Computed values

Compound, Symmetry, Theory, Formation enthalpy [eV atom⁻¹], lab value
rhombohedral La₄SiO₂, #166, r²SCAN, -1.78, -
orthorhombic SnZnSbP, #24, r²SCAN, -0.14, -
cubic indium gallium phosphide (In₇GaP₈), #216, r2SCAN+rVV10, -0.36, -
cubic silver manganese tantalum selenide (Ag₆MnTaSe₈), #216, r²SCAN, -0.34, -
tetragonal NiAs₂O₄, #135, r2SCAN+U, -1.36, -
tetragonal vanadium manganese boride (V₂MnB₂), #127, r²SCAN, -0.69, -
monoclinic Sr-Ca-Pd compound Sr₃CaPd, #8, r²SCAN, -0.28, -
hexagonal La-Sn compound La₅Sn₃, #193, r2SCAN+rVV10, -0.84, -
NiAs-type TiSb, #194, r²SCAN, -0.57, formation enthalpy -140.6 kJ/mol (combustion calorimetry)
monoclinic Pd-Pt compound Pd₅Pt₂, #12, PBEsol, -0.02, -
cubic Ti-Ta-Ni compound Ti₄Ta₃Ni, #229, r²SCAN, 0.06, -
Heusler PbMnRh₂, -, r²SCAN, -0.28, -